Computed values

r2SCAN run on zinc-blende silicon carbide, scandium dopant on a silicon site, total magnetic moment 1 μB for q = 0 and 0 μB for q = -1 finished: mass-weighted lattice relaxation ΔQ between the 0 and -1 charge states = 1.09 amu^½ Å, largest shift in atomic position between the relaxed 0 and -1 charge states = 0.15 Å
HSE06+D3(BJ) run on interstitial H near the interface of amorphous HfO2 on monolayer MoS2, 0.3 Å into the monolayer MoS2 from interface 1, bonded to 1 O at charge +1, bonded to 1 Hf at charge -1 (remark: one site in one model; one charge is only metastable; this method missed its lab check; includes rebonding) finished: 1D configuration coordinate offset ΔQ, charge states +1/0 = 5.3 amu^½ Å
HISS run on alpha-germanium, substitutional phosphorus impurity neighboring a substitutional bismuth impurity, total magnetic moment 0 μB for q = +2 and 1 μB for q = +1 (remark: one charge is never the lowest (negative U); the pair isn't bound at some charges) finished: mass-weighted lattice relaxation ΔQ between the +2 and +1 charge states = 2.87 amu^½ Å, largest shift in atomic position between the relaxed +2 and +1 charge states = 0.26 Å
DD-r2SCAN run on ordered Hf0.5Zr0.5O2 [Pc], hydrogen interstitial neighboring an oxygen vacancy, O site, 1 Hf + 2 Zr neighbours at a mean 2.11 Å, net moment 1 μB at charge -2 and 0 μB at charge -3 finished: mass-weighted lattice relaxation ΔQ between the -2 and -3 charge states = 3.98 amu^½ Å, largest shift in atomic position between the relaxed -2 and -3 charge states = 0.38 Å
DD-r2SCAN run on m-hafnium oxide, tantalum dopant on a hafnium site neighboring a barium dopant on a hafnium site, total magnetic moment 0 μB for q = +1 and 1 μB for q = 0 (remark: one charge is never the lowest (negative U)) finished: mass-weighted lattice relaxation ΔQ between the +1 and 0 charge states = 4.47 amu^½ Å, largest shift in atomic position between the relaxed +1 and 0 charge states = 0.42 Å
r2SCAN run on wurtzite GaN [P63mc], Cd on Ga's site next to a vacancy of Ga, net spin 3 μB at charge -1 and 2 μB at charge -2 (remark: the spin is unsure; the pair isn't bound at some charges) finished: mass-weighted lattice relaxation ΔQ between the -1 and -2 charge states = 1.35 amu^½ Å, largest shift in atomic position between the relaxed -1 and -2 charge states = 0.08 Å
r2SCAN run on β-silicon nitride [P6_3/m], nitrogen vacancy neighboring a titanium dopant on a silicon site, N site, CN = 3 (Si), d_avg = 1.73 Å, M = 0 μB (q = +3), 1 μB (q = +2), metastable at q = +2 (remark: it has rearranged away from the named sites; one charge is never the lowest (negative U)) finished: mass-weighted lattice relaxation ΔQ between the +3 and +2 charge states = 1.60 amu^½ Å, largest shift in atomic position between the relaxed +3 and +2 charge states = 0.19 Å
HISS run on Si2N2O [Cmc21], Ge on Si's site, net spin 1 μB at charge -1 and 0 μB at charge -2 (remark: one charge is never the lowest (negative U); it has rearranged away from the named sites; the same atoms are lower as another defect) finished: mass-weighted lattice relaxation ΔQ between the -1 and -2 charge states = 10.34 amu^½ Å, largest shift in atomic position between the relaxed -1 and -2 charge states = 1.13 Å
DD-r2SCAN run on A-type lanthanum oxide, carbon dopant on a lanthanum site, total magnetic moment 0 μB for q = +1 and 1 μB for q = 0 (remark: one charge is never the lowest (negative U)) finished: mass-weighted lattice relaxation ΔQ between the +1 and 0 charge states = 3.41 amu^½ Å, largest shift in atomic position between the relaxed +1 and 0 charge states = 0.19 Å
HSE06 run on hydrogen interstitial close to the amorphous Al2O3/amorphous SiO2 interface, d = 0.7 Å from interface 1 into a-SiO2, bonding: 1 O (q = +1), 2 Al (q = -1) (remark: one site in one model; a metastable level; this method missed its lab check; includes rebonding) finished: 1D configuration coordinate offset ΔQ, charge states +1/0 = 3.3 amu^½ Å
HSE06 run on C_Si defect near the SiO2/4H-SiC interface, polar-face model 3, Si face ((0001)) of 4H-SiC in contact with SiO2, interface 1, 0.8 Å in on the 4H-SiC side, 3 C + 1 O neighbours bonded (remark: one site in one model; its rebonding leaves an atom further out short of a bond; this method missed its lab check; includes rebonding) finished: 1D configuration coordinate offset ΔQ, charge states +2/0 = 13.9 amu^½ Å
HSE06 run on alpha-alumina, hydrogen interstitial neighboring a magnesium dopant on an aluminum site, total magnetic moment 0 μB for q = 0 and 1 μB for q = -1, metastable configuration at q = 0 (remark: one charge is never the lowest (negative U)) finished: mass-weighted lattice relaxation ΔQ between the 0 and -1 charge states = 2.23 amu^½ Å, largest shift in atomic position between the relaxed 0 and -1 charge states = 1.03 Å